Calculated properties

| compound | space group | system | method | remark | result |
|---|---|---|---|---|---|
| MgIrAgIn | F4̄3m, cubic | (110) surface plane, 9.1 Å thick film | GGA-PBEsol | - | density of states N(E) averaged over approximately EF ± 0.2 eV 0.385 states/eV per atom |
| rhombohedral double perovskite Ba₂BiSbO₆ | - | - | HSE | - | E_form -2.1 eV/atom |
| CaAuZn₂ | Cmcm, orthorhombic | (001) surface plane, 10.2 Å thick film | BEEF-vdW | - | work function φ 4.0 eV |
| Ti₃Co₂Cu₃ | P6̄2m, hexagonal | (101̄0) surface plane, 5.6 Å thick film | r²SCAN | - | surface energy per unit area 2.7 J/m2 |
| Mo₂S₂SeTe | Pm, monoclinic | ultrathin sheet, number of layers: 2 | r2SCAN+D3(BJ) | doubtful | conduction band minimum below the vacuum level 3.8 eV |
| potassium indium double tungstate | P3̄m1, trigonal | - | r²SCAN | - | a-axis lattice constant 5.854 Å; cell length c 7.201 Å |
| Lu2Au2In | P4/mbm | (100) surface, 7.7 Å film | r2SCAN+SOC | doubtful | density of states N(E) averaged over approximately EF ± 0.2 eV 0.621 states/eV per atom |
| Na₃NpO₄ | Fmmm, orthorhombic | - | HSE | - | calculated energy separation between the highest filled and lowest empty states 2.961 eV; max. atomic spin moment ms 2.197 μ_B |
| YbMnSb₂ | P4/nmm, tetragonal | Cd at the Sb position (8-fold site), substituted fraction x = 1/16 | PET-OMat-S+D3(BJ) (machine-learned potential) | - | substitutional energy 0.3 eV |
| BaScAu | P4/nmm | (101) surface, 12.1 Å film | GGA-PBEsol | - | calculated energy gap 0.0 eV |
| Hf₂ZrN | Cmmm, orthorhombic | O at the N position, substituted fraction x = 1/9 | r2SCAN+SOC | - | density of states N(E) averaged over approximately EF ± 0.4 eV 0.476 states/eV per atom |
| SnSi₁₁ | P31m, trigonal | neutral Si self-interstitial, Sn-rich environment, 36 atoms per supercell | r²SCAN | doubtful | E_f 3.5 eV |
| CoAg₃Cu₂ | C2/m, monoclinic | (100) surface plane, 16.4 Å thick film | EAM (force field) | - | surface energy per unit area 1.2 J/m2 |
| silver zinc iodide | Pmn2₁, orthorhombic | Li at the Zn position, substituted fraction x = 1/4 | HSE | doubtful: a missing or small moment may come from starting with too little spin, or none | calculated largest energy gap near the Fermi level 3.228 eV; calculated energy separation between the highest filled and lowest empty states 0.000 eV |
| Co₈Al₃B | P422, tetragonal | - | r²SCAN | - | V/N 11 Å³ per atom |
| Mg₂Cd₃HgS₆ | Cm, monoclinic | As at the S position (next to 3 Cd and 1 Mg), substituted fraction x = 1/18 | GGA-PBEsol | - | total spin moment per cell 1 μ_B; max. atomic spin moment ms 0.288 μ_B |
| Ga4NPAs2 | I-42m | (100) surface, 13.3 Å film | r²SCAN | - | surface energy per unit area 1.3 J/m2 |
| Sc₄Te₄Se | C2/m, monoclinic | (110) surface plane, 11.3 Å thick film | MACE-MPA-0 (machine-learned potential) | - | surface energy per unit area 0.8 J/m2 |
| PdPtGe | P6₃mc, hexagonal | neutral Pd vacancy, 36-atom cell, chemical potentials of the pure elements | HSE | doubtful: it includes the strain energy of another functional's geometry | E_f 1.4 eV |
| ordered Sn₀.₂₅Si₀.₇₅ | Pmmn, orthorhombic | neutral Si antisite on the Sn site, 32-atom simulation cell | r²SCAN | - | calculated largest energy gap near the Fermi level 0.540 eV; calculated energy separation between the highest filled and lowest empty states 0.540 eV |
| PdS | P42/mmc | (101) surface, 15.1 Å film | HISS | - | VBM depth below vacuum 6.5 eV |
| NbAlC | P4/nmm, tetragonal | neutral Al vacancy, 48-atom simulation cell | vdW-DF3-opt2 | - | density of states N(E) averaged over approximately EF ± 0.4 eV 0.449 states/eV per atom |
| BiTeSe₄ | P1̄, triclinic | Sn at the Bi position, substituted fraction x = 1/6 | r2SCAN+D3(BJ) | - | substitutional energy -0.8 eV |
| Ca₁₂SnSi₃O₄ | Pm, monoclinic | - | r²SCAN | doubtful: the gap is so narrow that the bands may be inverted | hole eff. mass (directional harmonic avg.) 0.074 mₑ |
| Co5Pd3 | P3m1 | - | HSE | doubtful: it includes the strain energy of another functional's geometry | E_form -0.1 eV/atom |
| NbMo | P4/nmm, tetragonal | - | LDA | - | density of states N(E) averaged over approximately EF ± 0.2 eV 0.639 states/eV per atom |
| Al₅N₄As | Cm, monoclinic | neutral Al vacancy (next to 3 N), 30-atom cell, chemical potentials of the pure elements | HSE | doubtful: it includes the strain energy of another functional's geometry | E_f 5.1 eV |
| NbMoS₂Se₂ | Pm, monoclinic | neutral S vacancy (site 1 of 4), 24-atom simulation cell | r2SCAN+rVV10 | - | density of states N(E) averaged over approximately EF ± 0.4 eV 0.458 states/eV per atom |
| cupric molybdate-III | P1̄, triclinic | Ti at the Cu position, substituted fraction x = 1/4 | optPBE-vdW | not the ground state; doubtful: the moment doesn't fit the electron count, so bands are partly filled on this k-mesh | total spin moment per cell 0.524 μ_B; max. atomic spin moment ms 0.259 μ_B |
| langasite Ba₃Fe₃Si₂TaO₁₄ | - | neutral Fe self-interstitial, 46-atom cell, chemical potentials of the pure elements | HSE | not the ground state; doubtful: it includes the strain energy of another functional's geometry | E_f 1.2 eV |
| HfTa₂Te₆ | C2/m, monoclinic | - | HSE06+D3(BJ) | doubtful: it includes the strain energy of another functional's geometry | E_form -0.6 eV/atom |
| CaY₂Zn₂ | P4/mbm, tetragonal | - | HSE | - | density of states N(E) averaged over approximately EF ± 0.2 eV 0.825 states/eV per atom |